Calculated properties

r2SCAN+rVV10 run on benzotriazole adsorbed on α-cristobalite SiO2(101) with 4.9 single silanols per nm², coverage 0.61 × 10¹⁴ cm⁻², molecular state (remark: this method missed its lab check) finished: adsorption energy (negative if bound) = -1.13 eV